Calculated properties

## Ca1 Pb1 Zn1 (10-10) in P63mc, film 12.2 angstroms in thickness
GGA-PBEsol results
work function: 4.09 eV

## Ni1 Ti3, thin (001)-oriented layer, t ≈ 8 Å, outermost Ni atoms replaced with Pt
r²SCAN results
remark: doubtful
work function: 4.13 eV

## CaMgAuIn in C2/m, (110) surface, 12.4 Å film
PBEsol+D3(BJ) results
work function: 3.88 eV

## Cu4As in I4/m, (110) surface, 12.3 Å film
HSEsol results
work function: 4.04 eV

## Ca1 Ga2 La1 Pd4 (11-20) in P-6m2, film 4.4 angstroms in thickness
HSE06 results
work function: 3.33 eV

## Sc1 Si1 Y1 (001) in I4/mmm, film 7.6 angstroms in thickness
AM05 results
work function: 1.72 eV

## Rh2Co in P-3m1, (10-10) surface, 9.1 Å film
r2SCAN+rVV10 results
work function: 4.79 eV

## Nb3 Sn2 V4 (11-20) in P-3m1, film 9.0 angstroms in thickness
r2SCAN+SOC results
work function: 4.27 eV

## V8 W1 (101) in I4/mmm, film 11.3 angstroms in thickness
HSEsol results
work function: 3.87 eV

## Ni2 Pd1 Ti2 (100) in P4/mbm, film 13.5 angstroms in thickness
r²SCAN results
work function: 3.99 eV

## Ta1 V1 W4 (110) in P4/mmm, film 4.4 angstroms in thickness
r²SCAN results
work function: 4.71 eV

## Re1 Te2 (001) in Pa-3, film 6.5 angstroms in thickness
GGA-PBEsol results
work function: 4.01 eV

## Mo1 Ta2 Ti1 (010) in Immm, film 6.9 angstroms in thickness
r2SCAN+SOC results
work function: 4.77 eV

## W2S3Te, Ta substituting for W (next to 5 S and 1 Te) in a sheet, 1 in 12
GGA-PBEsol results
remark: doubtful: the cell isn't fully relaxed
work function: 5.78 eV

## WSTe in F-43m, (001) surface, 10.2 Å film
GGA-PBEsol results
work function: 4.81 eV

## In3 Ir2 Mg3 Pd1, thin (10-10)-oriented layer, ~13 Å thick, indexed on the ordered crystal's axes, outermost In replaced by Al
LDA results
work function: 3.87 eV